Calculations on ordered Si₀.₅Ge₀.₅ (#156) (ε_biax = +2% in the (101̄0) plane, all other strains zero) with GW (G0W0@LDA) (remark: doubtful: the k-points may have missed a band edge, or a crossing of bands) yield a calculated band gap of 0.57 eV. Measurements on Si0.5Ge0.5 (alloy, amorphous) find an optical gap of 1.43 eV (film, hydrogenated a-Si,Ge:H, about 50 at.% Ge, magnetron sputtered, Tauc plot).